Simulation summary

reaction AlH(Cp)* → Al(Cp)* + H* on Al-terminated Al3Ta(110) | rev-vdW-DF2 (remark: the saddle is mainly another motion than the bond's breaking) | length of the breaking Al-H bond in the transition state: 2.67 Å | TS imaginary mode frequency with a frozen slab (absolute value): 267 cm⁻¹ | net adsorbate charge at the transition state from Bader analysis: -0.52 e | ZPE(TS) − ZPE(reactant state): -0.03 eV
reaction AlH(Me-amd)* → Al(Me-amd)* + H* on Rh(111), Me-amd: N,N'-dimethylacetamidinate | rev-vdW-DF2 | length of the breaking Al-H bond in the transition state: 2.42 Å | TS imaginary mode frequency with a frozen slab (absolute value): 394 cm⁻¹ | net adsorbate charge at the transition state from Bader analysis: 1.18 e | ZPE(TS) − ZPE(reactant state): -0.05 eV
reaction AlH3(N(CH3)3)* → AlH2(N(CH3)3)* + H* on Al-terminated RuAl(100) precovered with 14.9 Al per nm², surface cell area 1.07 nm² | rev-vdW-DF2 (remark: the layer is metastable) | length of the breaking Al-H bond in the transition state: 2.12 Å | TS imaginary mode frequency with a frozen slab (absolute value): 43 cm⁻¹ | ZPE(TS) − ZPE(reactant state): -0.01 eV
loss of one H atom from adsorbed AlH(CH$_{3}$)$_{2}$Cl to the Al/Co-terminated CoAl(110) surface, leaving Al(CH$_{3}$)$_{2}$Cl* and H* | rev-vdW-DF2 (remark: the barrier may be too low, as DFT didn't follow the whole path) | length of the breaking Al-H bond in the transition state: 3.08 Å | TS imaginary mode frequency with a frozen slab (absolute value): 26 cm⁻¹ | net adsorbate charge at the transition state from Bader analysis: -0.52 e | ZPE(TS) − ZPE(reactant state): -0.01 eV